YMgZnAl (F-43m) by r2SCAN -> reflectance (λ = 450 nm) 65 %, reflectance (λ = 550 nm) 54 %, reflectance (λ = 633 nm) 43 %, reflectance (λ = 650 nm) 42 %
Ca3NiCu8 (R-3m) by r2SCAN -> mean atoms-in-molecules (AIM) basin volume for Ca 13.2 Å3, mean atoms-in-molecules (AIM) basin volume for Ni 17.9 Å3, mean atoms-in-molecules (AIM) basin volume for Cu 16.1 Å3
Ti6SiBi2 (P-62m) by r2SCAN -> average Ti Bader charge 0.98 e, average Si Bader charge -2.49 e, average Bi Bader charge -1.70 e
TlZnGaCl4 (P2_1/m) by r2SCAN+rVV10 -> normalized first moment of the occupied Ga 4s projected density of states about the VBM -2.55 eV, number of 4p electrons per gallium atom in filled states 0.9, number of 3p electrons per chlorine atom in filled states 5.5, normalized first moment of the occupied Cl 3p projected density of states about the VBM -2.47 eV
Y2Ni2B2CN (P4mm) by r2SCAN -> mean atoms-in-molecules (AIM) basin volume for Y 13.0 Å3, mean atoms-in-molecules (AIM) basin volume for Ni 12.0 Å3, mean atoms-in-molecules (AIM) basin volume for B 6.6 Å3, mean atoms-in-molecules (AIM) basin volume for C 16.0 Å3, mean atoms-in-molecules (AIM) basin volume for N 14.3 Å3
C4H8N2O5 (Pnma) by r2SCAN+SOC -> VB spin splitting 0.00 meV, valence-band spin-splitting coefficient α 0.00 eV Å, conduction-band spin splitting Δc 0.00 meV, spin-splitting strength α in the conduction band 0.00 eV Å
MgB (Fmmm) by r2SCAN -> reflectance (λ = 450 nm) 66 %, reflectance (λ = 550 nm) 65 %, reflectance (λ = 633 nm) 68 %, reflectance (λ = 650 nm) 69 %
La2HAsO (I-4m2) by r2SCAN -> shortest La–H distance 2.41 Å, shortest La–O distance 2.41 Å, shortest La–As distance 3.29 Å
CaPd10P3 (Fm-3m) by r2SCAN -> number of 4d electrons per palladium atom in filled states 9.2, DOS-weighted average of E − EF over occupied Pd 4d states -3.14 eV, number of 3p electrons per phosphorus atom in filled states 3.5, DOS-weighted average of E − EF over occupied P 3p states -5.37 eV
La4AuPS2 (P2/m) by r2SCAN+rVV10 -> elastic constant C44 44.8 GPa, elastic constant C55 38.1 GPa, elastic constant C66 34.2 GPa, elastic constant C15 -13.5 GPa, elastic constant C25 10.5 GPa, elastic constant C35 0.4 GPa
PtGaSn (F-43m) by r2SCAN -> enthalpy of formation -0.54 eV/atom
Mg4RhPt (C2/m) by r2SCAN -> ρλ along the worst axis 23.5 ×10⁻¹⁶ Ω m²
KNiIO6 (P312) by r2SCAN -> E(VB) − E(VB−1) 0.18 eV
Li2B6O9F2 (Cc) by r2SCAN -> average Li Bader charge 0.92 e, average B Bader charge 2.44 e, average O Bader charge -1.64 e, average F Bader charge -0.87 e
SrBiSe3 (C2/m) by r2SCAN -> r2SCAN Eg w/o SOC 1.38 eV
SrFeSbO5 (C2/c) by r2SCAN+U -> Néel temperature TN 50 K, mean-field transition temperature TMF 67 K, θCW -73 K, magnon energy bandwidth 7.5 meV, maximum spin wave speed c_max 4.6 km/s, min. magnon speed 2.2 km/s